Computed values

two-atom system of uncharged Mo and W in free space, lowest electronic state found, relative to the separate atoms by scalar-relativistic ωB97M-V (remark: not checked against measurements) → interaction energy ΔE_int at 0.35 Å 10392.3 eV, interaction energy ΔE_int at 0.4 Å 7121.1 eV, interaction energy ΔE_int at 0.45 Å 4979.1 eV, interaction energy ΔE_int at 0.5 Å 3501.6 eV, interaction energy ΔE_int at 0.6 Å 1850.9 eV, interaction energy ΔE_int at 0.7 Å 1054.1 eV
two-atom system of uncharged Co and Sr in free space, lowest electronic state found, relative to the separate atoms by scalar-relativistic LDA (remark: not checked against measurements) → interaction energy ΔE_int at 0.25 Å 10435.7 eV, interaction energy ΔE_int at 0.3 Å 6873.5 eV, interaction energy ΔE_int at 0.35 Å 4550.7 eV, interaction energy ΔE_int at 0.4 Å 3147.6 eV, interaction energy ΔE_int at 0.45 Å 2259.2 eV, interaction energy ΔE_int at 0.5 Å 1648.7 eV
an isolated pair of neutral Os and Bi atoms, lowest electronic state found, relative to the separate atoms by scalar-relativistic CCSD(T) (remark: not checked against measurements; lacks spin-orbit coupling, which matters here) → interaction energy ΔE_int at 1.2 Å 159.8 eV, interaction energy ΔE_int at 1.3 Å 104.8 eV, interaction energy ΔE_int at 1.4 Å 68.45 eV, interaction energy ΔE_int at 1.5 Å 44.26 eV, interaction energy ΔE_int at 1.8 Å 9.681 eV, interaction energy ΔE_int at 2 Å 1.723 eV
two-atom system of uncharged Si and Au in free space, lowest electronic state found, relative to the separate atoms by scalar-relativistic r2SCAN (remark: not checked against measurements) → interaction energy ΔE_int at 2 Å -2.916 eV
two-atom system of uncharged Lu and Au in free space, lowest electronic state found, relative to the separate atoms by scalar-relativistic CCSD(T) (remark: not checked against measurements) → interaction energy ΔE_int at 0.45 Å 7440.9 eV, interaction energy ΔE_int at 0.9 Å 482.1 eV, interaction energy ΔE_int at 1 Å 290.6 eV, interaction energy ΔE_int at 1.1 Å 179.3 eV, interaction energy ΔE_int at 1.2 Å 112.4 eV, interaction energy ΔE_int at 1.3 Å 71.25 eV
two-atom system of uncharged Mn and Ni in free space, lowest electronic state found, relative to the separate atoms by scalar-relativistic Hartree-Fock (remark: not checked against measurements) → interaction energy ΔE_int at 2 Å 2.967 eV
two-atom system of uncharged Mg and Br in free space, lowest electronic state found, relative to the separate atoms by scalar-relativistic PBE0 (remark: not checked against measurements) → interaction energy ΔE_int at 0.2 Å 8037.0 eV, interaction energy ΔE_int at 0.25 Å 5045.5 eV, interaction energy ΔE_int at 0.3 Å 3301.7 eV, interaction energy ΔE_int at 0.35 Å 2241.0 eV, interaction energy ΔE_int at 0.4 Å 1579.1 eV, interaction energy ΔE_int at 0.45 Å 1153.2 eV
two-atom system of uncharged Mn and La in free space, lowest electronic state found, relative to the separate atoms by scalar-relativistic CCSD(T) (remark: not checked against measurements; less sure, as one determinant describes the pair poorly) → interaction energy ΔE_int at 1.8 Å 2.182 eV, interaction energy ΔE_int at 2 Å 0.565 eV
two-atom system of uncharged He and W in free space, lowest electronic state found, relative to the separate atoms by scalar-relativistic ωB97M-V (remark: not checked against measurements; lacks spin-orbit coupling, which matters here) → interaction energy ΔE_int at 2 Å 0.603 eV, interaction energy ΔE_int at 2.2 Å 0.388 eV, interaction energy ΔE_int at 2.4 Å 0.261 eV, interaction energy ΔE_int at 2.6 Å 0.177 eV, interaction energy ΔE_int at 2.8 Å 0.119 eV, interaction energy ΔE_int at 3 Å 0.078 eV
an isolated pair of neutral Na and Ga atoms, lowest electronic state found, relative to the separate atoms by scalar-relativistic ωB97M-V (remark: not checked against measurements) → interaction energy ΔE_int at 0.45 Å 927.3 eV, interaction energy ΔE_int at 0.5 Å 682.9 eV, interaction energy ΔE_int at 0.6 Å 396.0 eV, interaction energy ΔE_int at 0.7 Å 243.9 eV, interaction energy ΔE_int at 0.8 Å 147.5 eV, interaction energy ΔE_int at 0.9 Å 89.17 eV
two-atom system of uncharged S and In in free space, lowest electronic state found, relative to the separate atoms by scalar-relativistic PBE0 (remark: not checked against measurements) → interaction energy ΔE_int at 1.3 Å 32.59 eV, interaction energy ΔE_int at 1.4 Å 20.58 eV, interaction energy ΔE_int at 1.5 Å 12.26 eV, interaction energy ΔE_int at 1.6 Å 6.525 eV, interaction energy ΔE_int at 1.8 Å 0.098 eV, interaction energy ΔE_int at 2 Å -2.477 eV
two-atom system of uncharged Y and Sn in free space, lowest electronic state found, relative to the separate atoms by scalar-relativistic LDA (remark: not checked against measurements) → interaction energy ΔE_int at 1.3 Å 69.43 eV, interaction energy ΔE_int at 1.4 Å 46.96 eV, interaction energy ΔE_int at 1.5 Å 31.25 eV, interaction energy ΔE_int at 1.6 Å 20.48 eV, interaction energy ΔE_int at 1.8 Å 8.009 eV, interaction energy ΔE_int at 2 Å 2.077 eV
two-atom system of uncharged Li and F in free space, lowest electronic state found, relative to the separate atoms by scalar-relativistic CCSD(T) (remark: not checked against measurements; less sure, as one determinant describes the pair poorly) → interaction energy ΔE_int at 0.1 Å 2223.4 eV, interaction energy ΔE_int at 0.125 Å 1583.4 eV, interaction energy ΔE_int at 0.15 Å 1173.1 eV
an isolated pair of neutral Ar and Sc atoms, lowest electronic state found, relative to the separate atoms by scalar-relativistic PBE0 (remark: not checked against measurements) → interaction energy ΔE_int at 0.5 Å 849.0 eV, interaction energy ΔE_int at 0.6 Å 515.5 eV, interaction energy ΔE_int at 0.7 Å 329.5 eV, interaction energy ΔE_int at 0.8 Å 206.3 eV, interaction energy ΔE_int at 0.9 Å 130.3 eV, interaction energy ΔE_int at 1 Å 87.22 eV
two-atom system of uncharged H and Sc in free space, lowest electronic state found, relative to the separate atoms by scalar-relativistic ωB97M-V (remark: not checked against measurements) → interaction energy ΔE_int at 0.05 Å 4310.1 eV, interaction energy ΔE_int at 0.07 Å 2755.2 eV, interaction energy ΔE_int at 0.1 Å 1647.1 eV, interaction energy ΔE_int at 0.125 Å 1168.1 eV, interaction energy ΔE_int at 0.15 Å 872.9 eV, interaction energy ΔE_int at 0.2 Å 540.6 eV
two-atom system of uncharged Ti and Fe in free space, lowest electronic state found, relative to the separate atoms by scalar-relativistic ωB97M-V (remark: not checked against measurements) → interaction energy ΔE_int at 0.2 Å 10648.3 eV, interaction energy ΔE_int at 0.25 Å 6530.8 eV, interaction energy ΔE_int at 0.3 Å 4178.3 eV, interaction energy ΔE_int at 0.35 Å 2802.1 eV, interaction energy ΔE_int at 0.4 Å 1968.3 eV, interaction energy ΔE_int at 0.45 Å 1435.8 eV
two-atom system of uncharged Ba and Hg in free space, lowest electronic state found, relative to the separate atoms by scalar-relativistic CCSD(T) (remark: not checked against measurements) → interaction energy ΔE_int at 3 Å 0.591 eV, interaction energy ΔE_int at 3.25 Å 0.232 eV, interaction energy ΔE_int at 3.5 Å 0.064 eV
two-atom system of uncharged Si and Cr in free space, lowest electronic state found, relative to the separate atoms by scalar-relativistic ωB97M-V (remark: not checked against measurements) → interaction energy ΔE_int at 1 Å 63.53 eV, interaction energy ΔE_int at 1.1 Å 39.43 eV, interaction energy ΔE_int at 1.2 Å 24.76 eV, interaction energy ΔE_int at 1.3 Å 15.64 eV, interaction energy ΔE_int at 1.4 Å 9.762 eV, interaction energy ΔE_int at 1.5 Å 5.917 eV
two-atom system of uncharged Ne and Ir in free space, lowest electronic state found, relative to the separate atoms by scalar-relativistic Hartree-Fock (remark: not checked against measurements; lacks spin-orbit coupling, which matters here) → interaction energy ΔE_int at 1.5 Å 9.882 eV, interaction energy ΔE_int at 1.6 Å 6.756 eV, interaction energy ΔE_int at 1.8 Å 3.428 eV, interaction energy ΔE_int at 2 Å 1.817 eV, interaction energy ΔE_int at 2.2 Å 1.060 eV, interaction energy ΔE_int at 2.4 Å 0.668 eV
two-atom system of uncharged O and Sb in free space, lowest electronic state found, relative to the separate atoms by scalar-relativistic ωB97M-V (remark: not checked against measurements) → interaction energy ΔE_int at 0.5 Å 835.2 eV, interaction energy ΔE_int at 0.6 Å 469.6 eV, interaction energy ΔE_int at 0.7 Å 277.3 eV, interaction energy ΔE_int at 0.8 Å 171.3 eV, interaction energy ΔE_int at 0.9 Å 108.9 eV, interaction energy ΔE_int at 1 Å 68.09 eV
two-atom system of uncharged In and I in free space, lowest electronic state found, relative to the separate atoms by scalar-relativistic Hartree-Fock (remark: not checked against measurements) → interaction energy ΔE_int at 1.4 Å 57.16 eV, interaction energy ΔE_int at 1.5 Å 38.70 eV, interaction energy ΔE_int at 1.6 Å 26.12 eV, interaction energy ΔE_int at 1.8 Å 11.20 eV, interaction energy ΔE_int at 2 Å 3.729 eV, interaction energy ΔE_int at 2.2 Å 0.025 eV
two-atom system of uncharged Rb and Sn in free space, lowest electronic state found, relative to the separate atoms by scalar-relativistic ωB97M-V (remark: not checked against measurements) → interaction energy ΔE_int at 0.3 Å 10911.4 eV, interaction energy ΔE_int at 0.35 Å 7463.1 eV, interaction energy ΔE_int at 0.4 Å 5223.3 eV, interaction energy ΔE_int at 0.45 Å 3690.4 eV, interaction energy ΔE_int at 0.5 Å 2694.3 eV, interaction energy ΔE_int at 0.6 Å 1551.2 eV
two-atom system of uncharged Fe and Ga in free space, lowest electronic state found, relative to the separate atoms by scalar-relativistic PBE0 (remark: not checked against measurements) → interaction energy ΔE_int at 0.6 Å 677.3 eV, interaction energy ΔE_int at 0.7 Å 400.1 eV, interaction energy ΔE_int at 0.8 Å 245.8 eV, interaction energy ΔE_int at 0.9 Å 151.2 eV, interaction energy ΔE_int at 1 Å 93.41 eV, interaction energy ΔE_int at 1.1 Å 58.70 eV
two-atom system of uncharged Mg and W in free space, lowest electronic state found, relative to the separate atoms by scalar-relativistic Hartree-Fock (remark: not checked against measurements; lacks spin-orbit coupling, which matters here) → interaction energy ΔE_int at 0.9 Å 169.8 eV, interaction energy ΔE_int at 1 Å 113.2 eV, interaction energy ΔE_int at 1.1 Å 75.88 eV, interaction energy ΔE_int at 1.2 Å 51.30 eV, interaction energy ΔE_int at 1.3 Å 35.28 eV, interaction energy ΔE_int at 1.4 Å 24.91 eV